1. orthorhombic Pr$_{2}$TmCuS$_{5}$ (space group Cmc2$_{1}$): HSE06 (remark: 4f levels left out) theoretical lowest direct bandgap 1.05 eV
2. rhombohedral K$_{8}$OI$_{3}$Cl$_{3}$ (space group R-3m): r2SCAN+rVV10 mean atoms-in-molecules (AIM) charge on K 0.82 e, mean atoms-in-molecules (AIM) charge on O -1.52 e, mean atoms-in-molecules (AIM) charge on I -0.82 e, mean atoms-in-molecules (AIM) charge on Cl -0.86 e